Crystal & Space group & System & Theory & Remark & Result \\
\hline
TiNb6Ga & Amm2 & Mn substituting for Ti, 1 in 4 & r²SCAN & - & energy of substitution 0.9 eV \\
Hf8C3N4 & C2/m & Sn substituting for Hf (next to 1 C and 4 N), 1 in 16 & rMS-RPBEl & doubtful: it includes the strain energy of another functional's geometry & energy of substitution 5.1 eV \\
tetragonal MnKCl$_{3}$ & I4/mcm, tetragonal & neutral chlorine vacancy defect (2-fold site), supercell of 30 atoms & GGA-PBEsol & doubtful & total magnetic moment per cell 0.000 μB; largest local spin magnetic moment μ$_{spin}$ 4.230 μB \\
AgMgRbTe$_{2}$ & - & (100) film, ~9 Å thick, outermost Te replaced by S & N12-SX & - & calculated band gap E$_{g}$ 2.0 eV \\